Crystal, Symmetry, System, experiment, Method, Remark, Result
SrCaYBiO6, "P2_1, No. 4", -, -, r2SCAN, -, calculated Kane parameter Ep for the transition across the lowest direct bandgap 0.03 eV
α-CoV2O6, -, -, -, r2SCAN+U, -, "phonon mean free path at 50% cumulative lattice thermal conductivity at 300 K (BTE, r2SCAN+U) 7.1 nm; relative weight of four-phonon processes in the scattering of heat-conducting phonons at 300 K (r2SCAN+U Boltzmann transport) 8.7 %; proportion of r2SCAN+U κ_lat remaining with grain-boundary scattering in 50 nm grains at 300 K 76.9 %"
Zr6N, "R-3, No. 148", -, -, r2SCAN, -, E_form -0.59 eV atom⁻¹
Cu2V2O7, P-1, -, -, Boltzmann equation in r2SCAN+U, -, "relative contribution of phonon coherences to the lattice thermal conductivity at 300 K (BTE, r2SCAN+U) 20.69 %; mean phonon Γ/ω at 300 K (r2SCAN+U BTE) 3.27 %"
LuMoO4, P-1, temperature: 300, -, r2SCAN, -, lattice thermal conductivity κL in the c direction at 300 K from the phonon BTE with the r2SCAN functional 6.11 W m-1 K-1
bixbyite In2O3, Ia-3, -, -, r2SCAN+rVV10, -, net magnetization 0.00 μB per atom
CuAlOSe, "P4/nmm, No. 129", -, -, r2SCAN, -, V/N 13.6 Å³ per atom
Ca2Cu6P5, I4/mmm, -, -, r2SCAN, -, V/N 14.9 Å³ per atom
chalcopyrite CdSiAs2, -, -, -, HSE06, -, Nv*K* for holes (HSE06) 1.0; HSE06 hole effective mass along the lightest direction 0.18 m_0; largest eigenvalue of the HSE06 hole effective mass tensor 0.43 m_0; minimum vertical separation between the two highest valence bands near the VBM (HSE06) 0.20 eV; assured hole Fermi surface complexity factor (HSE06) 1.0; assured DOS mass md* for holes from HSE06 0.29 m_0
K2ZrSe3, "Cmc2_1, No. 36", -, -, "AMSET without the carriers' screening of phonons (r2SCAN's bands fitted to HSE06's, with spin-orbit coupling)", -, "polar optical phonon (POP) fraction of intrinsic electron scattering at 600 K 94 %; AMSET n-type PF_best/PF_worst at 600 K and the optimal doping for the best axis 1000; AMSET-calculated best-axis power factor (PF) at 600 K, maximized over electron concentration 10.2 μW/(cm K²); electrical conductivity at an electron concentration of 10¹⁹ cm⁻³ and 600 K (AMSET) 3 S/cm; AMSET-calculated mobility at 600 K for an electron concentration of 10¹⁹ cm⁻³ 2 cm² V⁻¹ s⁻¹"
pyrochlore Dy2Sn2O7, -, -, -, HSE06, 4f levels left out, calculated min. direct gap 4.54 eV
Sn2GeO6, "P4_2/mnm, No. 136", temperature: 300, -, HSE06, -, "κL along the highest-κL direction (BTE, HSE06, 300 K) 33.43 W m-1 K-1; average lattice thermal conductivity without isotope scattering at 300 K from the Boltzmann transport equation using HSE06 30.51 W m-1 K-1; four-phonon scattering fraction for heat-carrying phonons at 300 K (BTE, HSE06) 2.8 %; phonon mean free path at 50% cumulative lattice thermal conductivity at 300 K (BTE, HSE06) 82.2 nm; phonon thermal conductivity along a at 300 K from the BTE with HSE06 force constants 27.13 W m-1 K-1; lattice thermal conductivity along the b axis at 300 K from the Boltzmann transport equation with HSE06 27.13 W m-1 K-1"
Y3Sb5O12, I-43m, -, -, Boltzmann equation in r2SCAN, -, "r2SCAN BTE coherent share of κ_lat at 300 K 33.14 %; highest-to-lowest directional ratio of lattice thermal conductivity κl at 300 K obtained by solving the BTE with r2SCAN force constants 1.00; lowest principal lattice thermal conductivity at 300 K from the phonon Boltzmann equation with r2SCAN force constants 1.67 W m-1 K-1; average frequency-normalised phonon linewidth at 300 K (Boltzmann transport, r2SCAN) 4.39 %; lattice thermal conductivity (κxx + κyy + κzz)/3 at 300 K in r2SCAN 1.67 W m-1 K-1"
Lu2O3, Ia-3, -, density 9.4 g/cm³ (powder), r2SCAN, -, mass per unit volume 9.51 g/cm3; E_hull (compound itself excluded from the hull) -601 meV/atom; E_coh 7.30 eV atom⁻¹
Sr3VO6, "Cmc2_1, No. 36", -, -, r2SCAN, without LO-TO splitting, highest optical phonon frequency at Γ 849 cm^-1
ZrGe, "Pnma, No. 62", -, -, anisotropic Eliashberg theory in r2SCAN, -, "anisotropic Eliashberg Tc with the r2SCAN functional (incl. SOC correction, if any) 0.0 K"